{"formula": "monoclinic HfO2", "sg": "P21/c", "case": "Te on O's site, on the O site with 4 Hf neighbours at a mean 2.20 Å, net spin 1 μB at charge +5 and 0 μB at charge +4, in a metastable form at charge +5", "xc": "HSE06 hybrid DFT", "remark": "it has rearranged away from the named sites; one charge is never the lowest (negative U); an unsure charge correction", "ΔQ in the one-dimensional configuration coordinate diagram (+5/+4) [amu^½ Å]": 3.45, "maximum ionic displacement between the +5 and +4 charge states [Å]": 0.19}